formula	system	functional	remark	quadrupole coupling C_Q of ¹⁷O [MHz]
amorphous InGaZnO_x (In/Ga/Zn molar ratio 1/1/2)	O atom (bonded to 1 In and 2 Ga; 3.05 Å from the defect) at an O vacancy holding two H (charge +2; as one H on metal and a hydroxyl; the missing O was bonded to 1 In, 1 Ga and 2 Zn; nearest metals In at 2.0 Å, Zn at 2.2 Å, Zn at 2.4 Å, Ga at 2.6 Å and Zn at 3.5 Å)	HSE06 on r2SCAN geometries	such values missed their lab check; a learned potential made the glass; includes a lasting rearrangement of the glass	6.05
amorphous InGaZnO_x (In/Ga/Zn molar ratio 5/1/6)	O atom (bonded to 1 In and 2 Zn; 3.16 Å from the defect) at interstitial H (charge -1; as a hydroxyl; nearest metals Zn at 2.5 Å, In at 2.6 Å, In at 2.6 Å, Ga at 2.7 Å and Zn at 2.9 Å)	HSE06 on r2SCAN geometries	such values missed their lab check; a learned potential made the glass; it may ionize in a larger cell; metals trap two of the electrons, and in HSE06 such forms are almost never as stable as charge +1	5.52
non-crystalline InGaZnO4 formed by cooling at 3 kelvin per picosecond	O atom (bonded to 1 In, 1 Ga and 1 Zn; 3.79 Å from the defect) at an O vacancy holding two H (charge +2; as one H on metal and a hydroxyl; the missing O was bonded to 1 In, 1 Ga and 1 Zn; nearest metals In at 2.0 Å, Ga at 2.0 Å, Zn at 2.5 Å, Zn at 2.9 Å and Ga at 2.9 Å)	HSE06 on r2SCAN geometries	such values missed their lab check; a learned potential made the glass	3.42
amorphous InGaZnO_x (In/Ga/Zn molar ratio 2/1/2)	O atom (bonded to 2 In, 1 Ga and 1 Zn; 3.38 Å from the defect) at an O vacancy holding one H (charge -1; as H on metal; the missing O was bonded to 2 In and 2 Zn; nearest metals In at 2.2 Å, In at 2.2 Å, Zn at 2.5 Å, Zn at 2.9 Å and Zn at 3.0 Å)	HSE06 on r2SCAN geometries	such values missed their lab check; a learned potential made the glass; it may ionize in a larger cell; metals trap two of the electrons, and in HSE06 such forms are almost never as stable as charge +1; includes a lasting rearrangement of the glass	1.56